Computed values

| Compound | Symmetry | System | Theory | Remark | Result |
|---|---|---|---|---|---|
| TaNi5 | P2/m | - | DFT (r2SCAN) | - | density of electronic states g(E) within roughly 0.4 eV on either side of the Fermi level 0.875 states/eV per atom; modulus of rigidity (Hill average) 98.77 GPa; Young's modulus (Voigt–Reuss–Hill average) 259.7 GPa; Poisson's ratio (Voigt–Reuss–Hill average) 0.315; polycrystalline P-wave velocity 5.654 km s⁻¹; S-wave velocity of the polycrystalline material 2.940 km s⁻¹ |
| SrRuGe3 | P6_3/mmc | neutral Ge_i, periodic cell with 30 atoms | r2SCAN+SOC | doubtful: the average over energy may be far from the value at the Fermi level itself, and can even change the other way | density of electronic states g(E) within roughly 0.4 eV on either side of the Fermi level 0.220 states/eV per atom |
| B2 PdCu | Pm-3m | - | r2SCAN+SOC | doubtful: the average over energy may be far from the value at the Fermi level itself, and can even change the other way | density of electronic states g(E) within roughly 0.4 eV on either side of the Fermi level 1.017 states/eV per atom |
| Cr3Si4 | I4/mmm | Ga_Si (next to 6 Cr and 4 Si), 1 in every 20 substituted | DFT (r2SCAN) | - | density of electronic states g(E) within roughly 0.4 eV on either side of the Fermi level 0.347 states/eV per atom |
| PdAl2 | Pnma | - | hybrid DFT (HSE06) | - | density of electronic states g(E) within roughly 0.4 eV on either side of the Fermi level 0.180 states/eV per atom |
| CaIr2Ge2 | I4/mmm | - | DFT-LDA | - | density of electronic states g(E) within roughly 0.4 eV on either side of the Fermi level 0.304 states/eV per atom |
| Ge3C4 | Cm | - | r2SCAN+SOC | - | density of electronic states g(E) within roughly 0.4 eV on either side of the Fermi level 0.157 states/eV per atom |
| ordered NbMoS1.5Se2.5 | P3m1 | Sb_Se (site 2 of 5), 1 in every 15 substituted | rVV10 | - | density of electronic states g(E) within roughly 0.4 eV on either side of the Fermi level 0.617 states/eV per atom |
| TiRh4Zn2Ga | P4/mmm | neutral V_Zn (site 2 of 2), periodic cell with 32 atoms | r2SCAN+SOC | - | density of electronic states g(E) within roughly 0.4 eV on either side of the Fermi level 0.304 states/eV per atom |
| Zr2Pd9Cu | P4/mmm | neutral Cu_Pd (site 2 of 4), periodic cell with 24 atoms | DFT-LDA | - | density of electronic states g(E) within roughly 0.4 eV on either side of the Fermi level 0.539 states/eV per atom |
| LaCu5 | F-43m | neutral V_Cu (16-fold site), periodic cell with 24 atoms | DFT (PBEsol) | - | density of electronic states g(E) within roughly 0.4 eV on either side of the Fermi level 0.470 states/eV per atom |
| YMnRuC2 | I-4m2 | neutral V_Mn, periodic cell with 25 atoms | hybrid DFT (HSE06) | - | density of electronic states g(E) within roughly 0.4 eV on either side of the Fermi level 0.327 states/eV per atom; spin polarization near the Fermi level 18.01 %; cell spin magnetic moment 5.576 μ_B; largest on-site spin moment 2.066 μ_B |
| CaNi4Ga8 | C2/m | Al substituting for Ni, 1 in 8 | r2SCAN+rVV10 | - | density of electronic states g(E) within roughly 0.4 eV on either side of the Fermi level 0.313 states/eV per atom |
| YCoIn5 | P4/mmm | - | DFT (r2SCAN) | - | density of electronic states g(E) within roughly 0.4 eV on either side of the Fermi level 0.380 states/eV per atom |
| Fe7PtNi6 | P4/mmm | Co_Ni (site 2 of 3), doped with 16.7% cobalt | TASK | - | density of electronic states g(E) within roughly 0.4 eV on either side of the Fermi level 0.674 states/eV per atom; spin polarization near the Fermi level -59.33 %; cell spin magnetic moment 26.2 μ_B; largest on-site spin moment 3.122 μ_B |
| Hf2TaNb3N6 | P3m1 | Ti substituting for Hf (site 1 of 2), 1 in 8 | DFT (r2SCAN) | - | density of electronic states g(E) within roughly 0.4 eV on either side of the Fermi level 0.255 states/eV per atom |